Simulation summary

We ran r²SCAN on brownmillerite barium indate and found that its largest shear thickness coupling k2 is 3.2 %, its largest clamped film e31f is 0.73 C/m² and its largest harvesting figure is 3.6 GPa.
When hole transport in triclinic Rb2Mg(H2P2O7)2·2H2O in P-1 is calculated with HSE06 + spin-orbit coupling (remark: The holes are so heavy that they may hop rather than move in bands, which the calculation assumes), the Seebeck coefficient at 900 K (doping 1e+18 per cm³) is 839 μV/K, the Seebeck coefficient at 900 K (doping 1e+19 per cm³) is 640 μV/K, the Seebeck coefficient at 900 K (doping 1e+20 per cm³) is 442 μV/K and the Seebeck coefficient at 900 K (doping 1e+21 per cm³) is 242 μV/K.